{"formula": "BeAl2Te4", "sg": "I-4, No. 82", "xc": "PBEsol", "formation energy from the elements [eV/atom]": -0.37}
{"formula": "Pd2AlSn", "sg": "Pmc21", "case": "1 + 1 superlattice", "xc": "HSE06", "formation energy from the elements [eV/atom]": -0.76}